DFT results

[r2SCAN+rVV10] hexagonal K3TaF8 (space group P63mc): crystallographic density Dx = 4.22 g/cm³, energy relative to competing phases = -16 meV/atom, atomization energy per atom = 4.92 eV/atom
[r²SCAN] rhombohedral YbCN2 (space group R-3m): volume = 14.1 A^3/atom
[r2SCANh] rhombohedral KAcTe2 (space group R-3m): volume = 41.7 A^3/atom
[r²SCAN] orthorhombic LaRh2B2 (space group Fddd): crystallographic density Dx = 8.05 g/cm³, energy relative to competing phases = -9 meV/atom, atomization energy per atom = 6.18 eV/atom, electronic DOS g(EF) = 0.38 per eV per atom
[r2SCAN+rVV10] Zn3TeSe2 (space group Cc): net magnetization = 0.00 μB/atom
[r²SCAN] triclinic Zn2Ga2S5 (space group P1): volume = 20.9 A^3/atom
[HSE06] triclinic Sr15AcBiCr15O64 (space group P1): theoretical E_gap = 3.54 eV
[r²SCAN] monoclinic Na2Li2Sr2CaSi2N6(0 1 0) surface (space group Cm): surface energy σ = 0.91 J m⁻²
[r²SCAN] tetragonal Ba4Zr27InPb4 (space group P4/mmm): ΔHf = -0.14 eV/atom
[HSE06] orthorhombic SmTe2I (space group Cmcm) (remark: 4f levels left out): theoretical lowest direct bandgap = 1.03 eV
[r²SCAN] rhombohedral Ba3P2Te6(10-14) surface (space group R-3c): surface energy σ = 0.25 J m⁻²
[r²SCAN] tetragonal BePdSe2 (space group P42/mmc): crystallographic density Dx = 5.84 g/cm³, energy relative to competing phases = 37 meV/atom, atomization energy per atom = 3.87 eV/atom